ZnHg4Te5 in R3m, (11-20)-oriented surface, slab thickness = 4.5 Å; PBEsol; surface energy per unit area 0.15 J/m²
WMoN in P2/m, (110) surface, 9.9 Å film; r²SCAN; surface energy per unit area 2.47 J/m²
vacancy-ordered double perovskite Rb2TeCl6, (111)-oriented surface, slab thickness = 18.3 Å; r²SCAN (remark: doubtful: it includes the strain energy of another functional's geometry); surface energy per unit area 0.08 J/m²
Pd3Ti2 in Cmcm, (001)-oriented surface, slab thickness = 9.3 Å; MEAM (force field); surface energy per unit area 2.05 J/m²
epsilon-FeSi in P213, (001)-oriented surface, slab thickness = 13.3 Å; PBEsol (remark: doubtful); surface energy per unit area 2.74 J/m²
WNb3 in Fm-3m, (110)-oriented surface, slab thickness = 6.9 Å; PW91 (remark: doubtful: it includes the strain energy of another functional's geometry); surface energy per unit area 2.37 J/m²
NaMnP in P4/nmm, (100) surface, 7.4 Å film; PBEsol; surface energy per unit area 1.17 J/m²
In2CS in R3m, (11-20)-oriented surface, slab thickness = 7.7 Å; PBE; surface energy per unit area 0.73 J/m²
NbSiC2 in P3m1, (11-20)-oriented surface, slab thickness = 8.0 Å; optB88-vdW (remark: doubtful: it includes the strain energy of another functional's geometry); surface energy per unit area 2.12 J/m²
wurtzite HgS, (10-10)-oriented surface, slab thickness = 14.4 Å; PBEsol+D3(BJ) (remark: doubtful: it includes the strain energy of another functional's geometry); surface energy per unit area 0.43 J/m²
Mo2CSi in Pmn21, (100)-oriented surface, slab thickness = 6.0 Å; r²SCAN; surface energy per unit area 2.59 J/m²
orthorhombic PdGe, (001)-oriented surface, slab thickness = 9.3 Å; PET-OMAD-S (machine-learned potential); surface energy per unit area 1.30 J/m²
φ-In2Ag in I4/mcm, (101)-oriented surface, slab thickness = 4.4 Å; PW91 (remark: doubtful: it includes the strain energy of another functional's geometry); surface energy per unit area 0.59 J/m²
ZrS2 in Pca21, (100) surface, 6.4 Å film; LDA (remark: doubtful: it includes the strain energy of another functional's geometry); surface energy per unit area 1.12 J/m²
marshite (CuI), (110)-oriented surface, slab thickness = 10.6 Å; PBE+D3(BJ); surface energy per unit area 0.30 J/m²
Al6FeMo in C2/m, (010)-oriented surface, slab thickness = 3.6 Å; PBEsol (remark: doubtful); surface energy per unit area 1.71 J/m²